Computed values

N replacing O near the interface of SiO2 on the polar Al0.25Ga0.75N surfaces, 2.2 Å into the amorphous SiO2 from interface 1, the metal face, (0001), of Al0.25Ga0.75N against SiO2, at a site bonded to 2 Si
functional: r2SCAN meta-GGA
remark: one site in one model; includes a wider rearrangement of the stack; the same calculation in HSE06 missed its lab check
energy of the +2/+1 transition level relative to the valence-band edge of Al0.25Ga0.75N: 0.30 eV
energy of the 0/-1 transition level relative to the valence-band edge of Al0.25Ga0.75N: 0.67 eV